{"formula": "gallium aluminum arsenide Ga₂AlAs₃", "sg": "Cm, No. 8", "case": "neutral As vacancy (V_As) (next to 1 Al and 3 Ga), 30-atom host supercell, chemical potentials taken from the elemental phases", "xc": "GGA-PBEsol", "remark": "doubtful", "defect formation enthalpy ΔHf [eV]": 3.39}
{"formula": "strontium titanium oxide SrTiO₃", "sg": "Amm2, No. 38", "case": "neutral Sr vacancy (V_Sr), 40-atom host supercell, chemical potentials taken from the elemental phases", "xc": "rev-vdW-DF2", "remark": "doubtful: it includes the strain energy of another functional's geometry", "defect formation enthalpy ΔHf [eV]": 8.87}
{"formula": "Nb-W compound NbW₃", "sg": "P4/mmm, No. 123", "case": "neutral W vacancy (V_W) (next to 8 W), Nb-rich case, periodic cell with 32 atoms", "xc": "PET-MAD-S 1.6 (machine-learned potential)", "defect formation enthalpy ΔHf [eV]": 4.12}
{"formula": "MnP-type PdSi", "case": "neutral interstitial Pd (Pdᵢ), Si-rich case, periodic cell with 32 atoms", "xc": "LAK", "remark": "doubtful: it includes the strain energy of another functional's geometry", "defect formation enthalpy ΔHf [eV]": 2.85}